Task: estimate the DFT (PBEsol) result for the (010) surface of Mn2GeO4 (manganese(II) orthogermanate) [Pbam, orthorhombic] (13.9 Å film) (remark: not the ground state).
Answer: work function 4.01 eV

Q: What does HISS give for the (110) surface of Ta2SnO6 [C2/m, monoclinic] (10.6 Å film)?
A: The calculated band gap is 4.21 eV.

Task: estimate the HISS result for the (11-20) surface of GdCuO2 [R-3m] (3.6 Å film).
Answer: magnetic moment 1.75 μB per atom

Task: estimate the DFT-LDA result for a sodium-on-lanthanum substitution in LaNiO3 [R-3c, rhombohedral] (1 in 8) (remark: doubtful).
Answer: DOS within ~0.4 eV of E_F 0.543 states/eV per atom, total spin moment m_s of the cell 0.000 Bohr magnetons and largest atomic spin magnetic moment 0.000 Bohr magnetons